DFT results

Compound  Space group  Method  Result
RbK2GaSb2  Ibam  r²SCAN+rVV10  calculated band gap 0.89 eV
SrCa2Rh6P6  Immm  r2SCAN  density of states at the Fermi level 0.56 per eV per atom